Calculated properties

1. HfTiAuCu (P4mm), (110) facet, film thickness 9.3 Å: DFT-r2SCAN workfunction 4.4 eV
2. V₄SnC₂Se (P6̄m2), (112̄0) facet, film thickness 6.2 Å: DFT-PBEsol workfunction 4.2 eV
3. CeSi₂ (I4₁/amd), (110) facet, film thickness 8.6 Å: DFT-PBEsol workfunction 3.7 eV
4. Mg2Al2S2Se3, neutral Al-on-Mg antisite in a sheet, 36-atom cell: DFT-r2SCAN workfunction 3.0 eV
5. NiSiO₃ (C2/c), (001) facet, film thickness 4.9 Å: BEEF-vdW workfunction 6.1 eV
6. RhAs (Pnma), (100) facet, film thickness 14.1 Å: DFT-r2SCAN workfunction 5.0 eV
7. TiSnSSe₃, sheet: DFT-PBEsol (remark: doubtful) workfunction 5.7 eV
8. HfTiMoNi (P4mm), (110) facet, film thickness 11.2 Å: optPBE-vdW workfunction 4.3 eV